| crystal | case | functional | remark | result |
|---|---|---|---|---|
| InGaZnO4 (amorphous, low density, 4.75 g/cm³) | O atom (neighbours Ga at 1.86 Å (which has 4 O), Ga at 1.95 Å (4 O), In at 2.05 Å (5 O)), defect-free, quenched sample 1 | HSE06 ΔSCF on r²SCAN geometries | not checked against measurements; a learned potential made the glass | core-level O 1s binding-energy shift (relative to its element's mean in the defect-free film) 0.66 eV |
| amorphous In-Ga-Zn oxide (In:Ga:Zn = 3:1:1) | O atom (neighbours Ga at 1.92 Å (which has 4 O), Ga at 1.97 Å (5 O), In at 2.20 Å (6 O), In at 2.26 Å (5 O); 2.93 Å from the defect) at interstitial H (charge -1; as H on metal; nearest metals In at 1.9 Å, In at 1.9 Å, Ga at 2.7 Å, Zn at 3.0 Å and Zn at 3.0 Å) | LAK ΔSCF on r²SCAN geometries | not checked against measurements; a learned potential made the glass; usually not the lowest form at this charge; includes a lasting rearrangement of the glass; without the cell's charged background, about 0.2 eV higher per unit of positive charge | core-level O 1s binding-energy shift (relative to its element's mean in the defect-free film) 0.71 eV |
| bare Rh(111) | O atom (bonded to 3 Rh of the surface) of reacted RuO4 (split into O3Ru (on Rh) and O (on Rh)), coverage 1.01 per nm² | PBEsol ΔSCF on r²SCAN+rVV10 geometries | not checked against measurements; other products may be lower | core-level O 1s binding-energy shift (relative to O bonded to Ru in gaseous RuO4, after adding the adsorbate-free surface's work function) -3.92 eV |
| am-SiO2 with a surface OH concentration of 4.1 per nm² | O atom (in C8H20HfO4; bonded to C and Hf; one of 3 alike) of reacted Hf(OEt)4 (split into C6H15HfO3 (on O) and C2H5O (on Si)), coverage 0.34 per nm² | r²SCAN ΔSCF on r²SCAN+rVV10 geometries | not checked against measurements; one small patch, and a learned potential made the glass; the surface is metastable, as it has a lower form; other products may be lower | core-level O 1s binding-energy shift (relative to O bonded to C and Hf in gaseous Hf(OEt)4) -0.27 eV; initial-state part of the O 1s shift (relative to O bonded to C and Hf in gaseous Hf(OEt)4) 0.30 eV; final-state (screening) part of the O 1s shift (relative to O bonded to C and Hf in gaseous Hf(OEt)4) -0.57 eV |
| a-GaZnO (Ga:Zn = 1:2) | O atom (neighbours Ga at 1.85 Å (which has 4 O), Zn at 1.97 Å (3 O), Zn at 2.06 Å (3 O), Zn at 2.09 Å (5 O); 2.75 Å from the defect) at an O vacancy (charge 0; the missing O was bonded to 1 Ga and 2 Zn; nearest metals Ga at 1.5 Å, Zn at 1.6 Å, Zn at 2.0 Å, Ga at 3.1 Å and Zn at 3.6 Å) | HSE06 ΔSCF on r²SCAN geometries | not checked against measurements; a learned potential made the glass | core-level O 1s binding-energy shift (relative to its element's mean in the defect-free film) -0.40 eV |
| amorphous HfO2 capacitor with TiN(001) electrodes | added O atom (bonded to 1 Ti at 1.89 Å and 2 Hf at 2.00 to 2.05 Å; 1.7 Å into the amorphous HfO2 from the electrode's outer plane) at interstitial O (1.7 Å into the amorphous HfO2 from the electrode's outer plane) in a stack | r²SCAN ΔSCF | atoms' shifts narrowly missed their lab check; one small model of the interface; the stack has a lower, rebuilt form; includes a wider rearrangement of the stack; atoms move off their sites; the shift's zero is unsure by a few tenths of an eV | core-level O 1s binding-energy shift (relative to the mean line 3 to 5.5 Å from the metal in the amorphous HfO2 without the defect) -0.90 eV |
| Al2O3 film on the GaN(0001) substrate | O atom (bonded to 3 Al at 1.84 to 1.90 Å; 4.2 Å from the defect's centre; 5.3 Å into the amorphous Al2O3 from the interface at the N face (000-1) of GaN) at an O vacancy (charge +2; 4.8 Å into the amorphous Al2O3 from the interface at the Ga face (0001) of GaN) in a stack | PBEsol ΔSCF on HSE06 geometries | atoms' shifts narrowly missed their lab check; one small model of the interface; the glass has partly ordered; includes a wider rearrangement of the stack | core-level O 1s binding-energy shift (relative to the mean line inside the amorphous Al2O3 without the defect) 0.17 eV; initial-state part of the O 1s shift (relative to the mean line inside the amorphous Al2O3 without the defect) 0.47 eV; final-state (screening) part of the O 1s shift (relative to the mean line inside the amorphous Al2O3 without the defect) -0.30 eV |
| a-GaZnO (Ga:Zn = 2:1) | O atom (of a hydroxyl; neighbours Zn at 1.95 Å (which has 4 O), Zn at 2.04 Å (2 O), Zn at 2.08 Å (5 O); H at 0.995 Å; 0.99 Å from the defect) at interstitial H (charge -1; as a hydroxyl; nearest metals Zn at 2.4 Å, Zn at 2.5 Å, Zn at 2.6 Å, Zn at 2.8 Å and Ga at 2.8 Å) | HSE06 ΔSCF on r²SCAN geometries | a learned potential made the glass; metals trap two of the electrons, and in HSE06 such forms are almost never as stable as charge +1; includes a lasting rearrangement of the glass; without the cell's charged background, about 0.2 eV higher per unit of positive charge | core-level O 1s binding-energy shift (relative to its element's mean in the defect-free film) 0.65 eV |